DFT results

| crystal | symmetry | method | result |
|---|---|---|---|
| LiPN2 | I-42d | r2SCAN meta-GGA | frequency of the most intense Raman mode 600 cm-1; integrated intensity of the strongest Raman line as a percentage of the total 83; Raman efficiency of the strongest peak 200 ×10⁻⁹ per cm per sr; total Raman scattering efficiency 240 ×10⁻⁹ per cm per sr; ⟨ε_∞⟩ 3.99 |
| IrBaNaH6 | F-43m | r2SCAN meta-GGA | frequency of the most intense Raman mode 755 cm-1; integrated intensity of the strongest Raman line as a percentage of the total 34; Raman efficiency of the strongest peak 390 ×10⁻⁹ per cm per sr; total Raman scattering efficiency 1100 ×10⁻⁹ per cm per sr; ⟨ε_∞⟩ 3.47 |
| Al10PdBa3O20 | C2/m | r2SCAN meta-GGA | frequency of the most intense Raman mode 651 cm-1; integrated intensity of the strongest Raman line as a percentage of the total 27; Raman efficiency of the strongest peak 160 ×10⁻⁹ per cm per sr; total Raman scattering efficiency 580 ×10⁻⁹ per cm per sr; ⟨ε_∞⟩ 3.29 |
| Cd3MgS4 | P-43m | r²SCAN+rVV10 and r²SCAN | frequency of the most intense Raman mode 74 cm-1; integrated intensity of the strongest Raman line as a percentage of the total 68; Raman efficiency of the strongest peak 200 ×10⁻⁹ per cm per sr; total Raman scattering efficiency 290 ×10⁻⁹ per cm per sr; ⟨ε_∞⟩ 4.94 |
| CuLaO3 | Ama2 | r2SCAN meta-GGA | frequency of the most intense Raman mode 663 cm-1; integrated intensity of the strongest Raman line as a percentage of the total 30; Raman efficiency of the strongest peak 2500 ×10⁻⁹ per cm per sr; total Raman scattering efficiency 8300 ×10⁻⁹ per cm per sr; ⟨ε_∞⟩ 6.16 |
| Mg2B2O5 | P-1 | r2SCAN meta-GGA | frequency of the most intense Raman mode 846 cm-1; integrated intensity of the strongest Raman line as a percentage of the total 33; Raman efficiency of the strongest peak 12 ×10⁻⁹ per cm per sr; total Raman scattering efficiency 36 ×10⁻⁹ per cm per sr; ⟨ε_∞⟩ 2.69 |
| AlAgS2 | Pna2_1 | r2SCAN meta-GGA | frequency of the most intense Raman mode 288 cm-1; integrated intensity of the strongest Raman line as a percentage of the total 52; Raman efficiency of the strongest peak 460 ×10⁻⁹ per cm per sr; total Raman scattering efficiency 890 ×10⁻⁹ per cm per sr; ⟨ε_∞⟩ 5.22 |
| NiAs-type BiNi | P6_3/mmc | r2SCAN meta-GGA | frequency of the most intense Raman mode 93 cm-1 |
| zircon-type LuVO4 | I41/amd | r2SCAN meta-GGA | frequency of the most intense Raman mode 922 cm-1; integrated intensity of the strongest Raman line as a percentage of the total 39; Raman efficiency of the strongest peak 520 ×10⁻⁹ per cm per sr; total Raman scattering efficiency 1300 ×10⁻⁹ per cm per sr; ⟨ε_∞⟩ 4.14 |
| AuPS2 | Pm | r²SCAN+rVV10 and r²SCAN | frequency of the most intense Raman mode 113 cm-1; integrated intensity of the strongest Raman line as a percentage of the total 33; Raman efficiency of the strongest peak 3100 ×10⁻⁹ per cm per sr; total Raman scattering efficiency 9500 ×10⁻⁹ per cm per sr; ⟨ε_∞⟩ 7.15 |
| W3Se2S4 | P-6m2 | r²SCAN+rVV10 and r²SCAN | frequency of the most intense Raman mode 350 cm-1; integrated intensity of the strongest Raman line as a percentage of the total 43; Raman efficiency of the strongest peak 1600 ×10⁻⁹ per cm per sr; total Raman scattering efficiency 3600 ×10⁻⁹ per cm per sr; ⟨ε_∞⟩ 10.58 |
| c-Zr3N4 | - | r2SCAN meta-GGA | frequency of the most intense Raman mode 292 cm-1; integrated intensity of the strongest Raman line as a percentage of the total 58; Raman efficiency of the strongest peak 4300 ×10⁻⁹ per cm per sr; total Raman scattering efficiency 7400 ×10⁻⁹ per cm per sr; ⟨ε_∞⟩ 11.24 |